DFT results

According to one-shot HSE06 on r²SCAN+rVV10 orbitals and geometries, a free-standing (-111) film of 6 cation layers cut from monoclinic (P21/c) ZrO2 (bare, doped with 1 Al for Zr and 1 F for O per 44 Å² cell, dopants in the second cation layer) (remark: the same calculation in r2SCAN+rVV10 missed its lab check) has a segregation energy relative to the film center (negative = favorable) of -0.267 eV per Al.